First-principles data

crystal  symmetry  case  method  volume [Å³ per atom]
trigonal Sn₃Si₅C₄Ge₄  P3m1, trigonal  -  PET-OMAD-S (machine-learned potential)  17
tetragonal ScNbO₄  P4̄m2, tetragonal  at a pressure of 5 GPa  PET-OMAD-S (machine-learned potential)  10
trigonal Co₅Ag₂Cu  P3m1, trigonal  biaxially strained by -2.25% in the (0001) plane  EAM (force field)  13
MoSiC2  P63mc  at 6 GPa  PET-OMat-S (machine-learned potential)  11
tetragonal SnMgO₂  P4mm, tetragonal  at a pressure of 2 GPa  r2SCAN+D3(BJ)  16
trigonal CoRu₂Si₆  P3̄m1, trigonal  -  DFT (PBE)  14
TiWTa2  C2/m  C2/m order with 44% unlike pairs  EAM (force field)  17
orthorhombic Si₂GeO₆  C222, orthorhombic  biaxially strained by -2% in the (100) plane  DFT (PBEsol)  14